Calculated properties

low-density amorphous InGaZnO4 (5.24 g/cm³), Ga atom (neighbours O at 1.80, 1.84, 1.86 and 1.88 Å; nearest metal Zn at 3.15 Å; 2.41 Å from the defect) at interstitial H (charge +1; as a hydroxyl; nearest metals Ga at 2.4 Å, In at 2.6 Å, Zn at 3.2 Å, Zn at 3.4 Å and Ga at 3.8 Å) by HSE06 on r2SCAN geometries (remark: such values missed their lab check; a learned potential made the glass; the structure isn't a minimum in HSE06) → C_Q(⁷¹Ga) 15.9 MHz, quadrupolar asymmetry parameter η_Q 0.63
amorphous Ga2O3, Ga atom (bonded to 4 O; 3.96 Å from the defect) at an O vacancy holding one H (charge -1; as H on metal; the missing O was bonded to 3 Ga; nearest metals Ga at 1.6 Å, Ga at 1.9 Å, Ga at 2.4 Å, Ga at 3.2 Å and Ga at 3.5 Å) by LAK on r2SCAN geometries (remark: such values missed their lab check; a learned potential made the glass; metals trap two of the electrons, and in HSE06 such forms are almost never as stable as charge +1) → C_Q(⁷¹Ga) -12.8 MHz
amorphous In-Ga-Zn oxide (In:Ga:Zn = 2:1:1), Ga atom (bonded to 4 O; 2.82 Å from the defect) at interstitial H (charge -1; as a hydroxyl; nearest metals In at 2.6 Å, In at 2.7 Å, Zn at 2.8 Å, Ga at 2.8 Å and Zn at 3.2 Å) by HSE06 on r2SCAN geometries (remark: such values missed their lab check; a learned potential made the glass; it may ionize in a larger cell; metals trap two of the electrons, and in HSE06 such forms are almost never as stable as charge +1) → C_Q(⁷¹Ga) -27.3 MHz
amorphous In-Ga-Zn oxide (In:Ga:Zn = 2:2:1), Ga atom (bonded to 5 O at 1.88 to 2.08 Å), defect-free, quenched sample 6 by r²SCAN (remark: such values missed their lab check; a learned potential made the glass) → C_Q(⁷¹Ga) 13.7 MHz, quadrupolar asymmetry parameter η_Q 0.71
amorphous ternary oxide containing indium and gallium in a mole ratio of 1 to 5, Ga atom (bonded to 4 O; 3.02 Å from the defect) at interstitial H (charge -1; as a hydroxyl; nearest metals Ga at 2.4 Å, Ga at 2.4 Å, In at 2.5 Å, In at 2.6 Å and Ga at 3.0 Å) by r²SCAN (remark: such values missed their lab check; a learned potential made the glass; metals trap two of the electrons, and in HSE06 such forms are almost never as stable as charge +1) → C_Q(⁷¹Ga) 34.5 MHz, quadrupolar asymmetry parameter η_Q 0.42
amorphous In-Ga-Zn oxide (In:Ga:Zn = 1:3:2), Ga atom (bonded to 5 O at 1.86 to 2.05 Å), defect-free, quenched sample 2 by HSE06 on r2SCAN geometries (remark: such values missed their lab check; a learned potential made the glass) → C_Q(⁷¹Ga) 27.6 MHz
amorphous In-Ga-Zn oxide (In:Ga:Zn = 1:3:6), Ga atom (bonded to 4 O; 3.20 Å from the defect) at interstitial H (charge -1; as a hydroxyl; nearest metals Ga at 2.4 Å, Zn at 2.5 Å, Zn at 2.6 Å, Zn at 2.7 Å and Ga at 2.9 Å) by r²SCAN (remark: such values missed their lab check; a learned potential made the glass; metals trap two of the electrons, and in HSE06 such forms are almost never as stable as charge +1; includes a lasting rearrangement of the glass) → C_Q(⁷¹Ga) -14.9 MHz, quadrupolar asymmetry parameter η_Q 0.30
amorphous ternary oxide containing indium and gallium in a mole ratio of 1 to 2, Ga atom (bonded to 4 O; 3.15 Å from the defect) at interstitial H (charge -1; as a hydroxyl; nearest metals In at 2.4 Å, In at 2.7 Å, In at 2.7 Å, In at 2.8 Å and In at 3.0 Å) by r²SCAN (remark: such values missed their lab check; a learned potential made the glass; it may ionize in a larger cell; metals trap two of the electrons, and in HSE06 such forms are almost never as stable as charge +1; includes a lasting rearrangement of the glass) → C_Q(⁷¹Ga) -6.2 MHz, quadrupolar asymmetry parameter η_Q 0.31